[GGA-PBEsol] wurtzite BeS (P6_3mc), +1.5% biaxial strain in the (11-20) plane (remark: without LO-TO splitting): maximum zone-center phonon frequency (no LO-TO splitting) = 592 cm-1